Simulation summary

Within LAK, Sn2CaSb in P4/mmm, no. 123 (remark: doubtful) is found to have a mean Fermi velocity of 7.763 10⁵ m/s.

SrAg2S2 in I4/mmm was studied in DFT (r2SCAN), where its theoretical band gap equals 1.10 eV.

Within r²SCAN+rVV10, NiTe in R-3m, no. 166 is found to have a density of 7.825 g/cm³, a mean distance to the nearest neighbour of 2.462 Å, a lattice constant a of 3.795 Å, a lattice constant c of 19.01 Å and a mean distance from the Ni site to its 6 nearest neighbours of 2.462 Å. Measurements on NiTe (NiAs type, P63/mmc) find a density of 8.37 g/cm³ (X-ray density, X-ray powder diffraction).

ordered AlP0.25As0.75 in I-42m, no. 121 was studied in DFT (PBEsol), where its transverse speed of sound in a polycrystal equals 3.474 km/s and its elastic Debye temperature equals 409.1 K.

PdNi2Ge in P4/mmm, no. 123 was studied in DFT (PBEsol), where its volume equals 12.2 Å³/atom.

Within DFT (r2SCAN), InNi3 in P63/mmc, no. 194 (under biaxial strain of +4.5% in the (11-20) plane) is found to have a strain normal to the (11-20) plane of -3.348 %.

Within r²SCAN+SOC, Zn4CuGaAs in P4/mmm is found to have a volume of 15.8 Å³/atom.

Within r²SCAN+rVV10, Pt2Mo2Se7Te in P3m1, no. 156 (in the unit cell of Zr2Pt2Se7Te) (remark: without LO-TO splitting) is found to have a highest zone-center phonon of 226 cm-1.

Al2Co3V in P4/mmm, no. 123 was studied in DFT (r2SCAN) (remark: without LO-TO splitting), where its highest zone-center phonon equals 364 cm-1.

In5P2Sb3 in Imm2 was studied in PET-MAD-S 1.6 (machine-learned potential), where its shear modulus (Hill average) equals 23.71 GPa, its Young's modulus (Hill average) equals 61.42 GPa, its Poisson's ratio (Hill average) equals 0.295, its Vickers hardness (empirical estimate) equals 3.581 GPa, its longitudinal speed of sound in a polycrystal equals 3.893 km/s and its transverse speed of sound in a polycrystal equals 2.099 km/s.

Within DFT (PBEsol), Al2Ga2AsP2Sb in Cmm2, no. 35 is found to have a volume of 22.9 Å³/atom.

Janus SnSSe in P3m1, no. 156 (+1% axial strain in the [11-20] direction) was studied in PBEsol on HSE06 bands + SOC, where its electron mobility at 300 K (mean over directions) equals 89.65 cm²/(V s), its electron mobility at 300 K (along the stress) equals 132.7 cm²/(V s), its electron mobility at 300 K (across the stress, on average) equals 68.12 cm²/(V s), its hole mobility at 300 K (mean over directions) equals 20.36 cm²/(V s), its hole mobility at 300 K (along the stress) equals 21.89 cm²/(V s) and its hole mobility at 300 K (across the stress, on average) equals 19.60 cm²/(V s).

Within DFT (r2SCAN), Sr3GeO5 in P-43m, no. 215 (remark: without LO-TO splitting) is found to have a highest zone-center phonon of 767 cm-1.

ZnScPO in R-3m, no. 166 was studied in DFT (r2SCAN), where its hole mass (harmonic mean over directions) equals 0.332 m_e.

La2S3 in C2/m was studied in DFT (PBEsol), where its lowest optical phonon at the zone centre (negative if imaginary) equals 48.42 cm⁻¹.

Within rVV10, Sn2SiSe6 in R-3 (remark: without LO-TO splitting) is found to have a highest zone-center phonon of 314 cm-1.